{"compound": "Zr–N bond cleavage in Zr(OH)3-NHZr(OH)3 (a cluster model of an oxidized zirconium nitride surface) by HF in aqueous solution", "system": "3 further explicit waters, etchant at 1 mol/L, a path on which the metal first binds the new group", "method": "PBE0-D3(BJ)/SMD//B3LYP-D4", "remark": "this method missed its lab check; includes the metal's uptake of water; the metal may hold too few waters; forms with a further bridge, which can be much lower, were left out", "reactant-complex free energy at 25 °C, referenced to the free reactants [kJ mol⁻¹]": -122.1, "G(TS1) − G(separated reactants) for Zr–F formation at 25 °C [kJ mol⁻¹]": -97.6, "Gibbs free energy of the intermediate (bond intact, new non-water ligand on the metal) relative to the separated reactants at 25 °C [kJ mol⁻¹]": -151.5, "relative Gibbs energy of the post-reaction complex (25 °C, separated reactants as zero) [kJ mol⁻¹]": -203.5}
{"compound": "gaseous GeCl3(O2CH)", "system": "name: trichloro(formato)germane", "method": "binary-encounter-Bethe (BEB) theory on Hartree-Fock orbitals with an ωB97M-V threshold", "remark": "not checked against measurements", "electron-impact ionization rate constant (Maxwellian EEDF, T_e = 2 eV) [m³/s]": 1.8e-16, "electron-impact ionization rate constant (Maxwellian EEDF, T_e = 3 eV) [m³/s]": 1.9e-15, "electron-impact ionization rate constant (Maxwellian EEDF, T_e = 5 eV) [m³/s]": 1.6e-14, "electron-impact ionization rate constant (Maxwellian EEDF, T_e = 10 eV) [m³/s]": 9.4e-14}
{"compound": "α-quartz SiO2(0001) with 9.7 geminal silanols per nm²", "system": "etch step (*O)2SiF2 + H2O(g) → (*O)SiF2(OH) + *OH (H2O breaking the Si-O back bond), 1.44 nm² cell", "method": "transition-state theory on r2SCAN+rVV10", "remark": "this method missed its lab check on barriers", "log10(rate/s⁻¹) per free site, from the gas at 1 Torr and 250 °C": -4.4, "log10(rate/s⁻¹) per free site, from the gas at 1 Torr and 600 °C": -1.9, "log10 of the kinetic constant in s⁻¹ for the adsorbed molecule passing over the barrier at 25 °C": -10.2, "log10 of the kinetic constant in s⁻¹ for the adsorbed molecule passing over the barrier at 250 °C": -0.9, "log10 of the kinetic constant in s⁻¹ for the adsorbed molecule passing over the barrier at 600 °C": 4.0}
{"compound": "single silicon solute atom on a substitutional site 1.8 Å below the (100) surface of iridium", "method": "RPBE on rescaled rev-vdW-DF2 geometries", "remark": "the same calculation in rev-vdW-DF2 missed its lab check on pure metals; the real surface reconstructs, unlike this one", "substitutional energy of Si at the Ir site (μ_Si and μ_Ir from the pure solids) [eV]": -0.52, "ΔE_seg (this site minus the equivalent site at 3.8 Å depth) [eV]": -0.32}
{"compound": "Si-Si bond cleavage in Si(OH)3-SiH3 (a cluster model of silicon) by F⁻ in aqueous solution", "system": "no further explicit waters, etchant at 1 mol/L, associative path", "method": "ωB97M-V/SMD//B3LYP-D4", "remark": "this method missed its lab check; with so few waters the separated reactants lie too high, so the etchant seems too reactive", "ΔE‡_elec(gas) contribution to ΔG‡ (25 °C) [kJ mol⁻¹]": -23.5, "continuum solvation correction ΔΔG_solv to the free-energy barrier at 25 °C [kJ mol⁻¹]": 27.8, "ZPE part of the Gibbs barrier (25 °C) [kJ mol⁻¹]": 8.3, "thermal enthalpy term in the activation free energy at 25 °C [kJ mol⁻¹]": -2.7, "ΔG‡ − ΔH‡ at 25 °C (entropic term, −TΔS‡) [kJ mol⁻¹]": 7.6}
{"compound": "gas-phase reaction Fe(CO)4(NH3) → Fe(CO)4 + NH3", "method": "a collision-limit estimate on CCSD(T)//PBE0-D3(BJ)", "remark": "not checked against measurements; a ground state's spin is unsure; the program warned about an electronic state; a large T1 diagnostic", "upper-limit estimate of log10(k_∞ / s⁻¹) at T = 200 °C": 4.6, "upper-limit estimate of log10(k_∞ / s⁻¹) at T = 300 °C": 7.1, "upper-limit estimate of log10(k_∞ / s⁻¹) at T = 400 °C": 8.8}
{"compound": "CO2 adsorbed on Mo(110) already carrying 6.2 O adatoms per square nanometre", "system": "1.12 nm² cell", "method": "rev-vdW-DF2", "remark": "this method missed its lab check on clean surfaces", "energy of adsorption (negative = exothermic) [eV]": -0.92, "change in E_ads with respect to the pristine surface (positive = less strongly bound) [eV]": 0.63}
{"compound": "acid–base equilibrium [Fe(C5H7O2)(H2O)4]²⁺ ⇌ H⁺ + [Fe(C5H7O2)(OH)(H2O)3]⁺ in aqueous medium", "system": "ligand, in any protonation state: acetylacetonate", "method": "ωB97M-V/C-PCM//B3LYP-D4 with no outer waters and a literature proton hydration energy", "remark": "the same calculation in ωB97M-V/SMD missed its lab check", "pKa (25 °C)": -6.9}